First-principles data

r²SCAN+rVV10 gives the reaction MoO2Cl2 → MoO2Cl* + Cl* at a full inhibitor layer of acetic acid (bound by AcOH → C2H3O* + O* + ½ H2; 3.9 per nm²), less one molecule per cell, on bare Mo(110) surface (surface cell area 1.54 nm²) an atoms-in-molecules (AIM) charge of the reacting Cl atom at the transition state of -0.60 e.
r²SCAN+rVV10 gives the etch step *PtCl2 + *Cl → PtCl3(g) (the Pt is an adatom, and takes Cl from the terrace) on Pt(111) with 3.7×10¹⁴ Cl/cm² on its terrace (1.07 nm² supercell) (remark: its electronic state is in doubt) an atomic charge of the reacting Cl atom at the transition state from Bader analysis of -0.41 e.
r²SCAN+rVV10 predicts that the etch step *RuCl2 + *Cl → RuCl3(g) (the Ru is an adatom, and takes Cl from the terrace) on Ru(0001) with 1.0×10¹⁴ Cl/cm² on its terrace (1.01 nm² supercell) (remark: the saddle covers only part of the step; the saddle may be that of another motion) has an atomic charge of the reacting Cl atom at the transition state from Bader analysis of -0.49 e.
r²SCAN+rVV10 predicts that the etch step *W + *Cl → WCl(g) (the W is an adatom, and takes Cl from the terrace) on W(110) with 0.9 Cl per nm² on its terrace (1.13 nm² cell) has an atomic charge of the reacting Cl atom at the transition state from Bader analysis of -0.64 e.